DFT results

DFT (r2SCAN) predicts that NiPd5Au4 (P4/mmm, tetragonal) has a heat of formation of -0.08 eV atom⁻¹.

r2SCAN+rVV10 predicts that CsSbBr6 (C2/m, monoclinic) has a heat of formation of -0.90 eV atom⁻¹.

r2SCAN+rVV10 gives Te6O11Br2 (Cmcm, orthorhombic) a heat of formation of -1.04 eV atom⁻¹.

r2SCAN+rVV10 predicts that Na2SrPbCl6 (R3, rhombohedral) has a heat of formation of -2.13 eV atom⁻¹.

DFT (r2SCAN) gives Li9Al4Sn5 (P-3m1, trigonal) a heat of formation of -0.20 eV atom⁻¹.

r2SCAN+rVV10 gives C10H15ClN4OSZn (P-1) a heat of formation of -0.19 eV atom⁻¹.

DFT (r2SCAN) predicts that Tl3Sc2US6 (C2/m, monoclinic) has a heat of formation of -1.51 eV atom⁻¹.

r2SCAN+rVV10 predicts that C9H17NO6 (P21, monoclinic) has a heat of formation of -0.52 eV atom⁻¹.

DFT (r2SCAN) predicts that Ti3PO2 (P-3m1, trigonal) has a heat of formation of -1.96 eV atom⁻¹.

r2SCAN+rVV10 predicts that CsZnUTe3 (Cmcm, orthorhombic) has a heat of formation of -1.03 eV atom⁻¹.

r2SCAN+rVV10 predicts that C17H15N2O2 (Cc, monoclinic) has a heat of formation of -0.04 eV atom⁻¹.

DFT (r2SCAN) gives Ag9Al2Sn (P4/mmm) a heat of formation of 0.01 eV atom⁻¹.

DFT (r2SCAN) gives Nb3Si(PO4)6 (R3, rhombohedral) a heat of formation of -2.59 eV atom⁻¹.

DFT (r2SCAN) predicts that HfRhSn (F-43m, cubic) has a heat of formation of -0.75 eV atom⁻¹.

DFT (r2SCAN) predicts that Ag2CdF6 (P-1, triclinic) has a heat of formation of -1.67 eV atom⁻¹.

DFT (r2SCAN) predicts that Na2ErSbS4 (P2/m, monoclinic) has a heat of formation of -1.45 eV atom⁻¹.

DFT (r2SCAN) gives Mo2Ni6P3 (Pmmn, orthorhombic) a heat of formation of -0.48 eV atom⁻¹.

r2SCAN+U gives CoRh2IrO8 (P2/m, monoclinic) a heat of formation of -1.05 eV atom⁻¹.

r2SCAN+U predicts that V3O4F2 (Pc) has a heat of formation of -2.73 eV atom⁻¹.

DFT (r2SCAN) gives TiCoNi2 (P4/mmm, tetragonal) a heat of formation of -0.34 eV atom⁻¹.

DFT (r2SCAN) gives PbBi2Nb2O9 (Cmc21, orthorhombic) a heat of formation of -2.16 eV atom⁻¹.

DFT (r2SCAN) gives Sr2Au4In3Al (P-4m2, tetragonal) a heat of formation of -0.61 eV atom⁻¹.

r2SCAN+rVV10 predicts that BaAu2AsSe4 (I222, orthorhombic) has a heat of formation of -0.60 eV atom⁻¹.

DFT (r2SCAN) predicts that YNiRh2Ga4 (R-3m, rhombohedral) has a heat of formation of -0.66 eV atom⁻¹.